{"formula": "AgCd2AlS4", "sg": "I-42m", "xc": "r²SCAN, without spin-orbit coupling, over all directions", "electron effective mass [m0]": 0.22}